Computed values

formula & space group & system & method & result \\
\hline
trigonal ordered In0.5Al0.5As & P3m1, No. 156 & -1% (11-20) biaxial strain & evGW0@r2SCAN & theoretical VBM–CBM gap 1.6 eV \\
hexagonal platinum monosilicide (PtSi) & P63/mmc, No. 194 & - & PET-OMat-S (machine-learned potential) & C44 59.11 GPa; Voigt-Reuss-Hill Poisson ratio ν_VRH 0.349; polycrystalline P-wave velocity 4.622 km s⁻¹; speed of sound (shear waves, polycrystal) 2.224 km s⁻¹; Debye temperature ΘD from the average sound velocity 294.9 K \\